First-principles data

formula & space group & theory & result & experiment \\
\hline
KSn$_{3}$Br$_{7}$ & No. 12 & HSE & computed minimum direct energy gap 2.74 eV; computed SOC-corrected band gap 2.44 eV; computed E$_{g}$^dir (with SOC) 2.67 eV & - \\
CsRb2ZnCl5 & I4/mcm & r2SCAN+rVV10 & computed minimum direct energy gap 4.93 eV & - \\
Cs$_{2}$Np$_{2}$ZrSe$_{6}$ & No. 12 & HSE & computed minimum direct energy gap 1.49 eV & - \\
LiGdO2 & P21/c & r²SCAN & computed minimum direct energy gap 4.23 eV & - \\
RbAgI4 & C2/m & HSE & computed minimum direct energy gap 2.06 eV; computed SOC-corrected band gap 1.85 eV; computed E$_{g}$^dir (with SOC) 1.92 eV & - \\
Na$_{2}$PbNpO$_{6}$ & No. 14 & HSE & computed minimum direct energy gap 2.75 eV & - \\
Rb2NaRhBr6 & P-3m1 & r2SCAN+rVV10 & computed minimum direct energy gap 1.79 eV & - \\
Na$_{2}$YMoO$_{4}$(PO$_{4}$) & No. 73 & HSE & computed minimum direct energy gap 5.76 eV; computed SOC-corrected band gap 5.76 eV & - \\
TlNpS$_{2}$F & No. 11 & HSE & computed minimum direct energy gap 2.22 eV & - \\
K$_{3}$PdHS$_{2}$O$_{6}$Cl$_{2}$ & No. 36 & HSE & computed minimum direct energy gap 3.70 eV; computed SOC-corrected band gap 3.67 eV & - \\
YCuMo$_{2}$O$_{8}$ & No. 1 & HSE & computed minimum direct energy gap 1.99 eV; computed SOC-corrected band gap 1.73 eV & - \\
Li2ScIO6 & R3 & HSE & computed minimum direct energy gap 4.95 eV; computed SOC-corrected band gap 4.67 eV; computed E$_{g}$^dir (with SOC) 4.95 eV & - \\
BaTeS$_{2}$ & No. 44 & HSE & computed minimum direct energy gap 1.86 eV; computed SOC-corrected band gap 1.64 eV; computed E$_{g}$^dir (with SOC) 1.89 eV & - \\
Ce$_{4}$ZrO$_{10}$ & No. 166 & HSE & computed minimum direct energy gap 3.38 eV; computed SOC-corrected band gap 3.25 eV & - \\
Ag$_{12}$SnTe$_{7}$ & No. 148 & r2SCAN+rVV10 & computed minimum direct energy gap 0.16 eV; computed SOC-corrected band gap 0.00 eV & - \\
Ac$_{2}$N$_{2}$Te & No. 15 & HSE & computed minimum direct energy gap 1.71 eV; computed SOC-corrected band gap 1.34 eV; computed E$_{g}$^dir (with SOC) 1.71 eV & - \\
Na$_{2}$PdF$_{4}$ & No. 14 & GW (G0W0 from r2SCAN) & computed minimum direct energy gap 5.45 eV; quasiparticle residue at the top of the valence band 0.79; quasi-particle pole strength at the conduction band bottom 0.78; computed SOC-corrected band gap 5.35 eV; computed E$_{g}$^dir (with SOC) 5.41 eV & - \\
CsRbAt2O6 & Pm & HSE & computed minimum direct energy gap 2.80 eV; computed SOC-corrected band gap 1.81 eV; computed E$_{g}$^dir (with SOC) 1.81 eV & - \\
RuSe$_{2}$ & No. 12 & HSE & computed minimum direct energy gap 0.98 eV; computed SOC-corrected band gap 0.67 eV & RuSe2 (pyrite, Pa-3): optical gap = 1.0 eV (polycrystal) \\
C16H24CoKO10 & R3 & r2SCAN+rVV10 & computed minimum direct energy gap 4.61 eV & - \\
Ba$_{2}$HfS$_{4}$ & No. 62 & HSE & computed minimum direct energy gap 3.35 eV; computed SOC-corrected band gap 3.35 eV; computed E$_{g}$^dir (with SOC) 3.35 eV & - \\
C$_{20}$H$_{12}$O$_{5}$W & No. 2 & r2SCAN+rVV10 & computed minimum direct energy gap 1.63 eV; computed SOC-corrected band gap 1.60 eV & - \\
8-MnP$_{4}$ & - & HSE & computed minimum direct energy gap 1.65 eV; computed SOC-corrected band gap 1.65 eV & band gap = 0.28 eV (monoclinic 8-layer (8L), single crystal, thermal gap, twice the resistivity activation energy, resistivity vs temperature) \\
C16H24MnN6O10S4 & P-1 & HSE & computed minimum direct energy gap 3.48 eV & - \\